trigonal Au4Ga3Sn3 intermetallic (No. 156), neutral Au vacancy (site 1 of 4), 40-atom cell, from the pure elements; HSE (remark: doubtful: it includes the strain energy of another functional's geometry); formation energy: 0.5 eV
In2CrMnO6 (P1); r²SCAN+rVV10; theoretical widest band gap in the vicinity of the Fermi level: 0.532 eV; theoretical HOMO-LUMO gap: 0.532 eV
trigonal tin ditelluride (No. 164), (11-20) facet, 10.7 Å film; optPBE-vdW; surface energy: 0.4 J m⁻²
orthorhombic strontium orthostannate (No. 64), vanadium on the Sr site, 8.33% V; r²SCAN (remark: doubtful: two programs disagree under PBEsol); maximum atom-resolved spin moment: 2.193 Bohr magnetons
monoclinic chromium cobalt telluride Cr3CoTe8 (No. 12), free-standing 2D crystal, 2 layers; PBEsol+DMFT; largest screened d-shell local moment in the paramagnetic phase: 3.134 Bohr magnetons; maximum instantaneous local moment of a d shell: 3.393 Bohr magnetons
cubic strontium hexafluorogermanate (No. 225), (110) facet, 8.9 Å film; GGA-PBEsol; surface energy: 0.5 J m⁻²
Cr4Co3IrC2 (Cm); r²SCAN (remark: doubtful: it includes the strain energy of another functional's geometry); ΔHf: 0.2 eV/atom
LaBrI2 (P21/m), (001) surface, 7.5 Å film; WC; electron affinity χ: 3.7 eV
tetragonal sodium aluminum silicide NaAlSi (No. 129), Zn on the Si site, 1 in 8; r²SCAN; density of states N(E) averaged over approximately EF ± 0.4 eV: 0.217 states/eV per atom
monoclinic La2Ni2Ga intermetallic (No. 15); GGA-PBEsol; ΔHf: -0.5 eV/atom
AlB2-type magnesium diboride (No. 191); HSE12; density of states N(E) averaged over approximately EF ± 0.4 eV: 0.177 states/eV per atom
orthorhombic Al2NP (No. 26); GGA-PBEsol; vL (polycrystal): 8.727 km s⁻¹; polycrystalline transverse sound velocity: 4.777 km s⁻¹; elastic-constant Debye temperature TD: 647.0 K
SbVO4 (I41md), neutral V-on-Sb antisite, 24-atom cell; PBE0 (remark: doubtful: the run may have ended in a false, metastable or unconverged electronic or spin state); theoretical HOMO-LUMO gap: 0.000 eV
monoclinic Cd3O2S (No. 9), (010) facet, 17.0 Å film; AM05; electron affinity χ: 5.2 eV
tetragonal Mg2Au2Ag intermetallic (No. 127); vdW-DF2 (remark: doubtful); density of states N(E) averaged over approximately EF ± 0.4 eV: 0.328 states/eV per atom
CdSnSb2 (I-42d), (110) surface, 13.8 Å film; GGA-PBEsol; surface energy: 0.5 J m⁻²
orthorhombic Sc3GeS2 (No. 71), (001) facet, 11.2 Å film; r²SCAN+SOC (remark: doubtful: it includes the strain energy of another functional's geometry); surface energy: 1.1 J m⁻²
tetragonal La8Ge5Bi (No. 82), Ga on the Ge site (site 1 of 2), 1 in 10; r²SCAN; substitution energy E_sub: 1.0 eV
orthorhombic cadmium mercury zinc selenide Cd3Hg3Zn2Se8 (No. 35), neutral Hg vacancy (site 1 of 2), 32-atom cell; HSE; theoretical widest band gap in the vicinity of the Fermi level: 1.055 eV; theoretical HOMO-LUMO gap: 0.000 eV
monoclinic platinum tin vanadium selenide PtSn2V2Se10 (No. 8), free-standing 2D crystal, 1 layer; HSE (remark: not the ground state; doubtful: this k-mesh is coarse for a metal); vacuum work function: 6.0 eV
Cs3RbBr4 (Cmmm), Te substituting for Br (next to 5 Cs and 1 Rb), 1 in 16; HSE (remark: doubtful: two programs disagree under PBEsol); maximum atom-resolved spin moment: 0.795 Bohr magnetons
Ga4Al2PAs5 (Pm), neutral Ga vacancy (site 2 of 4), 24-atom cell; PBEsol+D3 (remark: doubtful); total spin moment per cell: 0.000 Bohr magnetons; maximum atom-resolved spin moment: 0.000 Bohr magnetons
monoclinic yttrium aluminum silicide Y2Al3Si2 (No. 12), Hf on the Y site, 1 in 8; HSE; substitution energy E_sub: 0.7 eV
epsilon-InSe (P-6m2), sheet, 3 layers; rev-vdW-DF2; average electron effective mass: 0.13 m_0